Simulation summary

RPBE gives the (118)[1-10] symmetric tilt grain boundary in C11b MoSi2 (remark: not checked against measurements) a grain-boundary energy, γ_GB of 1.970 J m-2.

RPBE predicts that the asymmetric 40.5° grain boundary (5 -14 3)/(-5 -13 6) (Σ23) in fcc Al (remark: not checked against measurements; sensitive to the k-points) has a grain-boundary energy γ_GB of 0.57 J m-2.

RPBE gives the Σ27 (552)[1-10] symmetric tilt grain boundary in CsCl-type RuAl (remark: not checked against measurements) a grain-boundary energy, γ_GB of 1.524 J m-2.

DFT-PBEsol predicts that the (10-11)[1-210] symmetric tilt grain boundary in hcp Ti (remark: the same calculation in r2SCAN missed its lab check; sensitive to the k-points) has a grain-boundary energy, γ_GB of 0.124 J m-2.

DFT (r2SCAN) gives the Σ13 (320)[001] symmetric tilt grain boundary in CsCl-type IrAl (remark: not checked against measurements) a grain-boundary energy γ_GB of 1.574 J m-2 and an area-normalised excess volume of 0.47 Å.

RPBE gives the Σ51(117) symmetric tilt grain boundary with a [1-10] rotation axis in fcc Ir (remark: the same calculation in r2SCAN missed its lab check) a grain-boundary energy, γ_GB of 1.575 J m-2.

DFT (r2SCAN) predicts that the asymmetric 33° boundary between (-1 -4 5 14)- and (-1 -5 6 13)-terminated grains of hcp Ru (remark: not checked against measurements) has a grain-boundary energy γ_GB of 2.23 J m-2.

DFT-PBEsol gives the Σ5 (310)[001] symmetric tilt grain boundary in diamond-cubic C (remark: not checked against measurements) a grain-boundary energy, γ_GB of 2.550 J m-2.

DFT-PBEsol gives the Σ11 (113) symmetrical tilt grain boundary with a [1-10] tilt axis in body-centered cubic tungsten (remark: the same calculation in r2SCAN missed its lab check) a grain-boundary energy, γ_GB of 2.478 J m-2.

DFT (r2SCAN) gives the bcc Mo symmetric tilt GB (Σ = 33, boundary plane (225), rotation axis [1-10]) (remark: this method missed its lab check) a grain-boundary energy, γ_GB of 1.783 J m-2 and an excess volume normalized by grain boundary area of 0.24 Å.

DFT (r2SCAN) gives the Σ3 (112)[1-10] symmetric tilt grain boundary in diamond-cubic Ge (remark: not checked against measurements) a grain-boundary energy, γ_GB of 0.376 J m-2 and an excess volume normalized by grain boundary area of 0.42 Å.

DFT-PBEsol gives the Σ51 (117)[1-10] symmetric tilt grain boundary in fcc Rh (remark: the same calculation in r2SCAN missed its lab check) a grain-boundary energy, γ_GB of 1.575 J m-2.

DFT-PBEsol predicts that the asymmetric [110] tilt grain boundary in fcc Cu with misorientation angle 24.7° and boundary planes (-6 6 5)/(-7 7 1) (remark: not checked against measurements; a lower structure may exist; may depend on the cell's size) has a grain-boundary energy γ_GB of 0.91 J m-2.

DFT-PBEsol predicts that the Σ19 (331)[1-10] STGB of CsCl-type RhAl (remark: not checked against measurements) has a grain-boundary energy, γ_GB of 1.669 J m-2.

DFT-PBEsol predicts that the Σ13 (320)[001] symmetric tilt grain boundary in bcc Nb (remark: the same calculation in r2SCAN missed its lab check) has a grain-boundary energy, γ_GB of 0.999 J m-2.

RPBE gives the Σ29 (423)[11-2] symmetric tilt grain boundary in bcc Ta (remark: the same calculation in r2SCAN missed its lab check) a grain-boundary energy, γ_GB of 1.251 J m-2.

DFT-PBEsol gives Sigma-3 (112)[1-10] symmetric tilt grain boundary in face-centred cubic Ag (remark: the same calculation in r2SCAN missed its lab check; a lower structure may exist; may depend on the cell's size) a grain-boundary energy, γ_GB of 0.437 J m-2.

DFT-PBEsol predicts that the Σ13 (431)[-111] symmetric tilt grain boundary in fluorite NiSi2 (remark: not checked against measurements) has a grain-boundary energy, γ_GB of 1.004 J m-2.

DFT-PBEsol gives the Σ21 (541)[-111] symmetric tilt grain boundary in diamond-cubic Si (remark: not checked against measurements; may depend on the cell's size) a grain-boundary energy, γ_GB of 0.494 J m-2.

DFT (r2SCAN) predicts that the Σ3 (110) twist grain boundary in rock-salt TaC (remark: not checked against measurements) has a grain-boundary energy γ_GB of 2.776 J m-2 and an area-normalised excess volume of 0.55 Å.

RPBE gives (22-41)[1-100] STGB in hcp Os (remark: the same calculation in r2SCAN missed its lab check) a grain-boundary energy, γ_GB of 2.196 J m-2.

RPBE gives the β-Sn (323) twin boundary (remark: the same calculation in r2SCAN missed its lab check; a lower structure may exist; may depend on the cell's size; the boundary is a wide layer; sensitive to the k-points) a grain-boundary energy, γ_GB of 0.204 J m-2.

DFT (r2SCAN) gives the Σ19 (32-50) twin boundary in WC-type MoP (remark: not checked against measurements) a grain-boundary energy γ_GB of 1.256 J m-2 and an area-normalised excess volume of 0.05 Å.

DFT (r2SCAN) predicts that the asymmetric 40.5° grain boundary (5 -14 3)/(-5 -13 6) (Σ23) in L12 Al3Sc (remark: not checked against measurements) has a grain-boundary energy γ_GB of 1.17 J m-2.